[PBE] Ru2Ni2SiGe (P3m1), (11-20) surface, 8.2 Å film: γ_surf = 1.5 J/m²
[SevenNet-0 (machine-learned potential)] Hf2Zr3CN4 (Cm), neutral Zr vacancy (site 1 of 3), 30-atom cell, from the pure elements: energy of formation = 4.7 eV